Simulation summary

When C2H4 adsorbed on bare W(110) (coverage 0.88 per nm², intact) is calculated with rev-vdW-DF2, the minimum C-W distance between adsorbate C and surface W is 2.18 angstrom.